Calculated properties

- Sc2Ni2Sn (P4/mbm, no. 127): r2SCAN Tc with μ* = 0.10 1.2 K, Tc with μ* = 0.16 0.25 K
- Mg2Pt (I4/mcm): r2SCAN Tc with μ* = 0.10 0.00 K, Tc with μ* = 0.16 0.00 K
- MoAl5 (P6322): r2SCAN Tc with μ* = 0.10 0.00 K, Tc with μ* = 0.16 0.00 K
- Zr4AlC2 (Cmcm, no. 63): r2SCAN Tc with μ* = 0.10 0.51 K, Tc with μ* = 0.16 0.00 K
- Ba2Bi (I4/mmm, no. 139): r2SCAN Tc with μ* = 0.10 0.12 K, Tc with μ* = 0.16 0.00 K
- BaPdSi (P213, no. 198): r2SCAN Tc with μ* = 0.10 0.00 K, Tc with μ* = 0.16 0.00 K
- hexagonal Ti5Si3: r2SCAN Tc with μ* = 0.10 0.00 K, Tc with μ* = 0.16 0.00 K
- CoIn3 (P42/mnm, no. 136): r2SCAN Tc with μ* = 0.10 0.00 K, Tc with μ* = 0.16 0.00 K
- Sc3ZrN4 (Cmmm): r2SCAN Tc with μ* = 0.10 0.13 K, Tc with μ* = 0.16 0.00 K
- filled β-Mn-type Mo3Pd2N: r2SCAN Tc with μ* = 0.10 0.00 K, Tc with μ* = 0.16 0.00 K
- LaNi2In2 (C2/m, no. 12): r2SCAN Tc with μ* = 0.10 0.21 K, Tc with μ* = 0.16 0.00 K
- Sr3Al2Sn2 (Immm, no. 71): PBEsol + spin-orbit coupling Tc with μ* = 0.10 0.00 K, Tc with μ* = 0.16 0.00 K
- La2Pd2In (P4/mbm, no. 127): r2SCAN Tc with μ* = 0.10 2.1 K, Tc with μ* = 0.16 0.88 K
- Cu3Si (Cmmm, no. 65): r2SCAN Tc with μ* = 0.10 0.32 K, Tc with μ* = 0.16 0.00 K
- MgZrBi (P4/nmm): r2SCAN Tc with μ* = 0.10 0.00 K, Tc with μ* = 0.16 0.00 K
- SrHg2In2 (I4/mmm, no. 139): PBEsol + spin-orbit coupling Tc with μ* = 0.10 0.72 K, Tc with μ* = 0.16 0.20 K
- TiNb5C4 (C2/m): r2SCAN Tc with μ* = 0.10 0.45 K, Tc with μ* = 0.16 0.00 K
- YIr3B2 (P6/mmm, no. 191): PBEsol + spin-orbit coupling Tc with μ* = 0.10 5.6 K, Tc with μ* = 0.16 3.5 K
- Ti3AlC2 MAX phase: r2SCAN Tc with μ* = 0.10 0.00 K, Tc with μ* = 0.16 0.00 K
- LaTe2 (Pma2): PBEsol + spin-orbit coupling Tc with μ* = 0.10 1.4 K, Tc with μ* = 0.16 0.60 K
- cubic Laves phase TiCr2: r2SCAN Tc with μ* = 0.10 0.00 K, Tc with μ* = 0.16 0.00 K
- ordered Ta2W0.5Mo0.5 (P4/mmm, no. 123): r2SCAN Tc with μ* = 0.10 4.5 K, Tc with μ* = 0.16 2.2 K
- WRh3 (P63/mmc): PBEsol + spin-orbit coupling Tc with μ* = 0.10 0.61 K, Tc with μ* = 0.16 0.00 K
- Y3Mg3CuZn2 (P-62m): r2SCAN Tc with μ* = 0.10 1.1 K, Tc with μ* = 0.16 0.26 K